DFT results

compound & symmetry & system & method & work function φ [eV] \\
\hline
Sr-La-Ir-Ga compound SrLaIr$_{2}$Ga$_{2}$ & P-3m1, #164 & (11-20) facet, 4.3 Å slab & DFT (PBEsol) & 3.04 \\